{"formula": "L12 AuCu3", "sg": "Pm-3m, #221", "case": "Re replacing Au, 1-in-8 replacement", "xc": "DFT-HSE06", "density of states within about 0.4 eV of the Fermi level [states/eV per atom]": 0.236}
{"formula": "Zr2Ta3C5", "sg": "R-3m, #166", "case": "O replacing C (site 3 of 3), 6.67% O doping", "xc": "r²SCAN+SOC", "density of states within about 0.4 eV of the Fermi level [states/eV per atom]": 0.224}
{"formula": "SnGe13", "sg": "R3m, #160", "case": "neutral Ge vacancy defect (site 13 of 13), Sn-rich environment, 42 atoms per supercell", "xc": "DFT-r2SCAN", "defect formation energy [eV]": 1.1}
{"formula": "HfPt7", "sg": "C2/m, #12", "xc": "DFT-PBEsol", "density of states within about 0.4 eV of the Fermi level [states/eV per atom]": 0.811}